Task: estimate the DFT (LDA) result for a film with its surfaces parallel to the (110) planes of K2CuO2 (≈11-Å-thick layer with the outermost Cu substituted by Hg, indices in the ordered crystal's lattice basis).
Answer: electronic density of states near the Fermi level (within about 0.2 eV) 0.489 states/eV per atom, DOS spin polarization near EF -97.18 % and highest spin magnetic moment among all atomic sites 0.323 μ_B

Q: What does N12 give for rhombohedral ordered LaTe0.75S0.25 (R-3m)?
A: The electronic density of states near the Fermi level (within about 0.2 eV) is 0.855 states/eV per atom.

Q: What does HISS give for the tetragonal ordered Hf0.5Ti1.5Mn(110) surface (P4/mmm) (t_film = 8.5 Å)?
A: The electronic density of states near the Fermi level (within about 0.2 eV) is 0.631 states/eV per atom.

Task: estimate the hybrid DFT (HSE06) result for Zr4GeC2S (P-6m2).
Answer: electronic density of states near the Fermi level (within about 0.2 eV) 0.308 states/eV per atom

Task: estimate the DFT (r2SCAN) result for the rhombohedral ZnSnSbBi(11-20) surface (R3m) (t_film = 9.1 Å).
Answer: electronic density of states near the Fermi level (within about 0.2 eV) 0.091 states/eV per atom

Q: What does MS-PBEl give for rhombohedral LaYP2 (R-3m)?
A: The electronic density of states near the Fermi level (within about 0.2 eV) is 0.063 states/eV per atom.

Task: estimate the HSE12s result for the (10-10) surface of Al5Si (P-62m) (4.2 Å film) (remark: doubtful).
Answer: electronic density of states near the Fermi level (within about 0.2 eV) 0.443 states/eV per atom

Task: estimate the DFT (PBEsol) result for the hexagonal YMnC2(11-20) surface (P6_3/mmc) (t_film = 8.4 Å) (remark: doubtful).
Answer: electronic density of states near the Fermi level (within about 0.2 eV) 0.464 states/eV per atom and DOS spin polarization near EF -35.49 %

Task: estimate the DFT (r2SCAN) result for the monoclinic Zr2Ti3Ge4(100) surface (P2_1/c) (t_film = 13.0 Å).
Answer: electronic density of states near the Fermi level (within about 0.2 eV) 0.707 states/eV per atom

Q: What does SG4 give for the tetragonal ZrBi(001) surface (P4/nmm) (t_film = 6.3 Å)?
A: The electronic density of states near the Fermi level (within about 0.2 eV) is 0.743 states/eV per atom.

Task: estimate the DFT (PBEsol) result for the hexagonal CoCu3(11-20) surface (P-6m2) (t_film = 7.5 Å).
Answer: electronic density of states near the Fermi level (within about 0.2 eV) 0.705 states/eV per atom and highest spin magnetic moment among all atomic sites 1.803 μ_B

Task: estimate the DFT (r2SCAN) result for the monoclinic FeCo2(110) surface (C2/m) (t_film = 3.4 Å).
Answer: electronic density of states near the Fermi level (within about 0.2 eV) 0.675 states/eV per atom, DOS spin polarization near EF -54.58 % and highest spin magnetic moment among all atomic sites 3.201 μ_B

Task: estimate the SG4 result for the hexagonal ScAu5(10-10) surface (P-62m) (t_film = 4.3 Å) (remark: doubtful).
Answer: electronic density of states near the Fermi level (within about 0.2 eV) 0.606 states/eV per atom

Q: What does hybrid DFT (HSE06) give for the orthorhombic YAlC(110) surface (Cmcm) (t_film = 16.2 Å)?
A: The electronic density of states near the Fermi level (within about 0.2 eV) is 0.287 states/eV per atom.

Task: estimate the r2SCAN+rVV10 result for the orthorhombic SrLaAu3(001) surface (Cmcm) (t_film = 4.6 Å).
Answer: electronic density of states near the Fermi level (within about 0.2 eV) 0.670 states/eV per atom

Q: What does r2SCAN+SOC give for tetragonal ordered In0.5Ga0.5As0.5Sb0.5 (P4mm)?
A: The electronic density of states near the Fermi level (within about 0.2 eV) is 0.341 states/eV per atom and the mean Fermi speed is 8.367 10⁵ m/s.